Computed values

crystal & symmetry & case & method & remark & energy of substitution [eV] \\
\hline
Rh$_2$PtCdO$_6$ & Cmmm & S substituting for O (2-fold site), 1 out of 24 & WC & doubtful: it includes the strain energy of another functional's geometry & 1.9 \\
Ge4STe3 & Cm & Sb substituting for Te (site 1 of 4), 1 in 12 & WC & doubtful: it includes the strain energy of another functional's geometry & 0.7 \\
Sc4GeS2 & P21/m & Pb substituting for Ge, 1 in 4 & DFT-LDA & doubtful: it includes the strain energy of another functional's geometry & 1.0 \\
Al$_2$GaN$_2$P & P1 & Ge substituting for Al (site 3 of 4), 1 out of 8 & WC & doubtful: it includes the strain energy of another functional's geometry & 3.0 \\